Computed values

Within DFT-r2SCAN, the Cd(Ag) defect (site 7 of 8) in In3Ag8Au (P3m1, no. 156) (1 in 32) is found to have a lattice constant a of 3.052 Å, a lattice constant c of 28.17 Å, a mean distance from the doped site to its 12 nearest neighbours of 3.023 Å and a change in volume per atom of 0.510 %.
Al4Ga2InSc3N10 (C2, no. 5) was studied in MS0 (remark: doubtful: it includes the strain energy of another functional's geometry), where its energy of mixing from In2GaAl2N5 and Sc2GaAl2N5 in the I-4m2 structure equals -6.751 meV/atom.
the (001) Au2Nb surface (I4/mmm, no. 139) (6.0 Å film) was studied in HISS (remark: doubtful: it includes the strain energy of another functional's geometry), where its surface energy equals 1.22 J/m2.
The (11-20) surface of TiNb2Ru3 (P-3m1) (8.8 Å film) was studied in HSEsol, where its work function equals 4.65 eV.
A (100)-oriented film of GaAuCa (about 8 Å thick (on the ordered crystal's own axes), with Sr for the outermost Ca) was studied in DFT-r2SCAN, where its work function equals 2.47 eV.
Al2Ga8N4As3P3 (Pm, no. 6) was studied in SevenNet-l3i5 (machine-learned potential), where its volume equals 17.7 Å³/atom.
Within DFT-PBEsol, WVB4 (Pmmm, no. 47) is found to have a volume of 8.2 Å³/atom.
The Ga(Sn) defect in SnPt2Sc (P6_3/mmc, no. 194) (1 in 8) was studied in DFT-PBEsol, where its substitution energy equals -0.18 eV.